Computed values

When Ta2Ir5Fe [Amm2, orthorhombic] is calculated with PET-OMat-S (machine-learned potential), the lowest zone-centre optic mode frequency (negative when imaginary) is 85.92 cm⁻¹.

We ran PET-MAD-S 1.6 (machine-learned potential) on Sn2GeSi [R3m, rhombohedral] and found that its lowest zone-centre optic mode frequency (negative when imaginary) is 33.48 cm⁻¹.

When Pb4HgTe5 [I4/mmm, tetragonal] is calculated with GFN1-xTB (tight binding), the lowest zone-centre optic mode frequency (negative when imaginary) is 20.26 cm⁻¹.

When Sc5As4Te [Immm] is calculated with PET-OMat-S (machine-learned potential), the lowest zone-centre optic mode frequency (negative when imaginary) is 71.85 cm⁻¹.

We ran GGA-PBEsol on LaRhIn4Si2 [P4/mmm, tetragonal] and found that its lowest zone-centre optic mode frequency (negative when imaginary) is 50.21 cm⁻¹.

We ran GGA-PBEsol on SrCuSn [P63/mmc, hexagonal] and found that its lowest zone-centre optic mode frequency (negative when imaginary) is 57.36 cm⁻¹.

We ran r2SCAN meta-GGA on InAl2 [I4/mmm, tetragonal] and found that its lowest zone-centre optic mode frequency (negative when imaginary) is 15.00 cm⁻¹.

We ran MACE-MPA-0 (machine-learned potential) on Fe4Ni2InGa [P-4m2, tetragonal] and found that its lowest zone-centre optic mode frequency (negative when imaginary) is 83.80 cm⁻¹.